CuAl2 in I4/mcm, W-O pair (W on Al's site and interstitial O), θ phase structure, 96-site supercell, 3.90 Å apart, sharing no host neighbours, O beside 4 Al by r2SCAN => change in the relaxation volume on pairing -0.4 Å³, largest displacement of a host atom 0.25 Å, shortest W-Al distance 2.55 Å, displacement of W off the lattice site 0.31 Å, shortest O-Al distance 1.88 Å